- BiMo2O7 [#11]: r²SCAN+U+rVV10 density ρ 6.26 g/cm³, decomposition energy (negative if stable) 29 meV/atom, D(E_F) 0.09 per eV per atom
- MgSn18S41 [#1]: r²SCAN+rVV10 computed band gap E_g of an isolated single layer 1.70 eV